| crystal | symmetry | theory | result |
|---|---|---|---|
| orthorhombic Tl₂CuNbS₄ | No. 70 | r2SCAN+rVV10 | per-atom electron population of the occupied Tl(6s) states 1.9; occupied Tl 6s band center relative to the valence band maximum -4.30 eV; per-atom electron population of the occupied Tl(6p) states 0.8; per-atom electron population of the occupied Cu(3d) states 9.6; occupied Cu 3d band center relative to the valence band maximum -1.98 eV; per-atom electron population of the occupied Nb(4d) states 4.0 |
| cubic MgHfIr₂ | No. 225 | r²SCAN | per-atom electron population of the occupied Hf(5d) states 3.1; band center ε_5d − E_F of occupied Hf states -3.57 eV; per-atom electron population of the occupied Ir(5d) states 8.2; band center ε_5d − E_F of occupied Ir states -3.26 eV |
| tetragonal Cs₂KAuO₂ | No. 136 | r2SCAN+rVV10 | per-atom electron population of the occupied O(2p) states 5.2; occupied O 2p band center relative to the valence band maximum -1.85 eV |
| triclinic C₁₂H₁₀F₁₃IN₂S | No. 2 | r2SCAN+rVV10 | per-atom electron population of the occupied S(3p) states 3.9; occupied S 3p band center relative to the valence band maximum -3.40 eV; per-atom electron population of the occupied I(5p) states 5.7; occupied I 5p band center relative to the valence band maximum -0.22 eV; per-atom electron population of the occupied F(2p) states 5.1; occupied F 2p band center relative to the valence band maximum -6.96 eV |
| CH6Br3HgP | P1 | r2SCAN+rVV10 | per-atom electron population of the occupied Hg(5d) states 10; occupied Hg 5d band center relative to the valence band maximum -5.46 eV; per-atom electron population of the occupied C(2p) states 3.6; per-atom electron population of the occupied P(3p) states 2.9; per-atom electron population of the occupied H(1s) states 0.7; occupied H 1s band center relative to the valence band maximum -5.64 eV |
| tetragonal Ni₁₂GeSi₃ | No. 123 | r²SCAN | per-atom electron population of the occupied Si(3p) states 3.0; band center ε_3p − E_F of occupied Si states -5.13 eV |
| tetragonal MgTiPt₄Zn₂ | No. 123 | r²SCAN | per-atom electron population of the occupied Ti(3d) states 2.8; band center ε_3d − E_F of occupied Ti states -2.91 eV; per-atom electron population of the occupied Pt(5d) states 9.2; band center ε_5d − E_F of occupied Pt states -3.65 eV; per-atom electron population of the occupied Zn(3d) states 10; band center ε_3d − E_F of occupied Zn states -7.49 eV |
| CsTlFe2I8 | P-3 | r2SCAN+U+rVV10 | per-atom electron population of the occupied Cs(5p) states 6.0; occupied Cs 5p band center relative to the valence band maximum -7.72 eV; per-atom electron population of the occupied Tl(6s) states 1.9; occupied Tl 6s band center relative to the valence band maximum -3.86 eV; per-atom electron population of the occupied Tl(6p) states 1.0; per-atom electron population of the occupied Fe(3d) states 6.1 |